DFT results

Task: estimate the HSE06 on r2SCAN geometries result for an O vacancy holding one H (charge 0; as H on metal; the missing O was bonded to 1 In, 1 Ga and 1 Zn; nearest metals Zn at 1.7 Å, In at 2.0 Å, Ga at 2.4 Å, Ga at 3.4 Å and Ga at 3.6 Å) in a-InGaZnO$_4$ (cooling rate 3 K/ps) (remark: not checked against measurements; a learned potential made the glass; this form is never the stable one in HSE06).
Answer: standard deviation of the whole ESR pattern from In, Ga and H hyperfine splittings 256.0 mT, standard deviation of the whole ESR pattern from In, Ga and H hyperfine splittings (without the nucleus that adds most) 30.0 mT and participation ratio of the spin (as a share of a cell of about 170 atoms) 0.048

Q: What does HSE06 on r2SCAN geometries give for an O vacancy (charge +1; the missing O was bonded to 1 Ga and 2 Zn; nearest metals Ga at 1.8 Å, Zn at 2.0 Å, Zn at 2.8 Å, Zn at 3.0 Å and Zn at 3.3 Å) in amorphous In-Ga-Zn oxide (In:Ga:Zn = 2:1:1) (remark: not checked against measurements; a learned potential made the glass; this form is never the stable one in HSE06)?
A: The standard deviation of the whole ESR pattern from In, Ga and H hyperfine splittings is 92.5 mT, the standard deviation of the whole ESR pattern from In, Ga and H hyperfine splittings (without the nucleus that adds most) is 8.8 mT and the participation ratio of the spin (as a share of a cell of about 170 atoms) is 0.028.

Task: estimate the r²SCAN result for an O vacancy (charge +1; the missing O was bonded to 2 Ga and 1 Zn; nearest metals Ga at 1.7 Å, Ga at 1.7 Å, Zn at 2.2 Å, Zn at 2.7 Å and Zn at 3.6 Å) in amorphous gallium zinc oxide with an atomic Ga:Zn ratio of 1:2 (remark: not checked against measurements; a learned potential made the glass; this form is never the stable one in HSE06).
Answer: standard deviation of the whole ESR pattern from In, Ga and H hyperfine splittings 35.6 mT, standard deviation of the whole ESR pattern from In, Ga and H hyperfine splittings (without the nucleus that adds most) 14.0 mT and participation ratio of the spin (as a share of a cell of about 160 atoms) 0.070

Q: What does LAK on r2SCAN geometries give for an O vacancy (charge +1; the missing O was bonded to 1 In, 2 Ga and 1 Zn; nearest metals Ga at 1.8 Å, In at 2.3 Å, Zn at 2.7 Å, Ga at 2.8 Å and Zn at 3.2 Å) in In-Ga-Zn oxide (amorphous, 1:4:1 metal atomic ratio) (remark: not checked against measurements; a learned potential made the glass; this form is never the stable one in HSE06)?
A: The standard deviation of the whole ESR pattern from In, Ga and H hyperfine splittings is 119.5 mT, the standard deviation of the whole ESR pattern from In, Ga and H hyperfine splittings (without the nucleus that adds most) is 74.8 mT and the participation ratio of the spin (as a share of a cell of about 170 atoms) is 0.042.

Task: estimate the LAK on r2SCAN geometries result for interstitial H (charge 0; as H on metal; nearest metals Zn at 1.8 Å, Ga at 2.6 Å, Ga at 2.7 Å, Ga at 2.9 Å and Zn at 3.1 Å) in In-Ga-Zn oxide (amorphous, 2:3:1 metal atomic ratio) (remark: not checked against measurements; a learned potential made the glass; this form is never the stable one in HSE06).
Answer: standard deviation of the whole ESR pattern from In, Ga and H hyperfine splittings 18.7 mT, standard deviation of the whole ESR pattern from In, Ga and H hyperfine splittings (without the nucleus that adds most) 2.6 mT and participation ratio of the spin (as a share of a cell of about 170 atoms) 0.030

Q: What does LAK on r2SCAN geometries give for an O vacancy (charge +1; the missing O was bonded to 3 In; nearest metals In at 1.9 Å, In at 2.0 Å, In at 2.1 Å, In at 3.5 Å and In at 3.8 Å) in amorphous indium zinc oxide with an atomic In:Zn ratio of 5:1 (remark: not checked against measurements; a learned potential made the glass; it may ionize in a larger cell; this form is never the stable one in HSE06)?
A: The standard deviation of the whole ESR pattern from In, Ga and H hyperfine splittings is 170.8 mT, the standard deviation of the whole ESR pattern from In, Ga and H hyperfine splittings (without the nucleus that adds most) is 106.7 mT and the participation ratio of the spin (as a share of a cell of about 170 atoms) is 0.103.

Q: What does HSE06 on r2SCAN geometries give for an O vacancy (charge +1; the missing O was bonded to 3 Ga; nearest metals Ga at 1.9 Å, Ga at 2.1 Å, Ga at 2.4 Å, Ga at 2.4 Å and Ga at 3.2 Å) in amorphous gallium zinc oxide with an atomic Ga:Zn ratio of 5:1 (remark: not checked against measurements; a learned potential made the glass; this form is never the stable one in HSE06)?
A: The standard deviation of the whole ESR pattern from In, Ga and H hyperfine splittings is 59.3 mT, the standard deviation of the whole ESR pattern from In, Ga and H hyperfine splittings (without the nucleus that adds most) is 39.9 mT and the participation ratio of the spin (as a share of a cell of about 170 atoms) is 0.041.

Task: estimate the HSE06 on r2SCAN geometries result for an O vacancy (charge +1; the missing O was bonded to 3 In and 1 Ga; nearest metals In at 2.1 Å, In at 2.2 Å, In at 2.5 Å, Ga at 3.2 Å and Ga at 3.2 Å) in amorphous indium gallium oxide with an atomic In:Ga ratio of 1:1 (remark: not checked against measurements; a learned potential made the glass; this form is never the stable one in HSE06).
Answer: standard deviation of the whole ESR pattern from In, Ga and H hyperfine splittings 246.3 mT, standard deviation of the whole ESR pattern from In, Ga and H hyperfine splittings (without the nucleus that adds most) 93.6 mT and participation ratio of the spin (as a share of a cell of about 180 atoms) 0.054